| Crystal | Symmetry | Theory | Result |
|---|---|---|---|
| SiSe (silicon monoselenide) | P2₁/c | r2SCAN+rVV10 | crystal density 3.63 g/cm3; E_compound − E_competing phases 47 meV per atom; atomization energy per atom 4.09 eV atom⁻¹ |
| HfNTa | P4/nmm | the Boltzmann equation for a metal (on r2SCAN's electron-phonon coupling, with PBEsol's spin-orbit correction) | electronic mean free path ℓ at T = 300 K from r²SCAN, with any spin–orbit coupling correction included 5.1 nm; r2SCAN electron-phonon resistivity at 300 K, SOC-corrected where applicable 28.91 uOhm cm; r2SCAN square-wire resistivity ρ (w = 8 nm, T = 300 K, any SOC correction included) 43.4 uOhm cm; Drude scattering time τ at 300 K 7.36 fs; ratio of worst-direction to best-direction resistivity in r2SCAN, after any SOC correction 1.27; phonon-limited resistivity at 300 K along the most conductive direction (r2SCAN, with any spin-orbit correction) 26.84 uOhm cm |
| LiSb₄Te₇ | P3m1 | r2SCAN+rVV10 | atomic volume 31 A^3/atom |
| monoclinic silicon pyrophosphate | - | HSE06 hybrid DFT | theoretical direct band gap 8.33 eV |